Calculated properties

Formula, Space group, Method, Cell volume per atom [Å^3/atom]
NdPbSb2, #59, r²SCAN+rVV10, 30.9
Li2Si, #166, PBE, 16.7
La2OSeF2, #166, HSE06, 18.4
NaMgI3, #12, r2SCAN, 35.6
U2Pt2Sn, #127, r2SCAN, 22.6
Sm(OH)S·H2O, #8, r2SCAN, 12.7
CeSi2, P6/mmm, r2SCAN, 19.7
MoSi2N4, #194, r²SCAN+D4, 10.2